Within DFT (r2SCAN), HfZr2Pt (P4/mmm, #123) is found to have a hyperbolic bandwidth of 0.00 eV and an absorptive part ε2 of the interband dielectric function averaged from 800 to 2500 nm of 45.

C13H10ClNO3S (P-1) was studied in r2SCAN+rVV10, where its n-type DOS effective mass equals 9.2 m_e, its effective density of states for electrons at room temperature equals 6.9e+20 per cm³, its energy offset of the second conduction band from the first equals 0.01 eV, its valence-band hole effective mass equals 18 m_e, its effective hole mass for density of states calculations equals 11 m_e and its valence band effective density of states Nv at room temperature equals 9.6e+20 per cm³.

C17H17N3O3 (P-1, #2) was studied in r2SCAN with spin–orbit coupling, where its r²SCAN energy gap with spin-orbit interaction equals 3.04 eV.

Ca3La2Y2 (Cmmm, #65) was studied in DFT (r2SCAN), where its D(EF) equals 1.27 per eV per atom.